First-principles data

According to HSE, an Ir dopant on a Nb site in rhombohedral lithium niobate in R3c has a distance from the Ir atom to its nearest neighbour, O (charge -2) of 2.03 Å and a displacement of the Ir atom from the lattice site (charge -2) of 0.18 Å.

At the DD-RSH-CAM level, an Ir dopant on a Ba site in tetragonal barium titanate (remark: the perfect host is probably unstable at 0 K; this charge state isn't settled) shows a distance from the Ir atom to its nearest neighbour, O (charge -1) of 2.04 Å and a displacement of the Ir atom from the lattice site (charge -1) of 1.69 Å.